Computed values

We ran HSE06 on r²SCAN geometries on an O atom (neighbours Zn at 1.87 Å (which has 4 O), In at 2.08 Å (6 O), In at 2.20 Å (6 O); 2.63 Å from the defect) at an O vacancy (charge +1; the missing O was bonded to 1 In and 3 Zn; nearest metals In at 1.8 Å, Zn at 1.9 Å, Zn at 2.2 Å, Zn at 2.6 Å and Zn at 3.3 Å) in amorphous ternary oxide containing indium and zinc in a mole ratio of 1 to 1 (remark: a learned potential made the glass; it may ionize in a larger cell; this form is never the stable one in HSE06) and found that its s-projected atomic spin population (PAW sphere) is 0.006 electrons and its p-projected spin density integrated over the atomic PAW sphere is 0.053 electrons.

We ran r²SCAN-D4//ωB97X-D3(BJ) on the gas-phase dissociative ionization e⁻ + WO2Me2 → WO2Me + CH3⁺ + 2 e⁻ (remark: not checked against measurements) and found that its minimum energy thermochemically required for the reaction at 0 K is 13.56 eV.

We ran r²SCAN-D4 on a saddle from the learned potential OrbMol-v2 on the gas-phase insertion TiBr4 + SiF2 → Ti(SiBrF2)Br3 (remark: not checked against measurements; DFT didn't confirm this saddle) and found that its ΔE_el(separated reactants → TS) for step 1 of 2 on the singlet potential energy surface is -14.6 kJ/mol and its ΔE_el(separated reactants → TS) for step 2 of 2 on the singlet potential energy surface is -57.3 kJ/mol.

When amorphous SiOₓ (x = 1.5) containing one interstitial K atom (net charge +1, Fermi energy at midgap, cell average over ground-state sites) is calculated with PBEsol on r²SCAN geometries (remark: not checked against measurements; the glass is a bond-switching model), the solution energy with respect to elemental bulk K is -1.48 eV and the solution energy relative to an isolated K atom is -2.40 eV.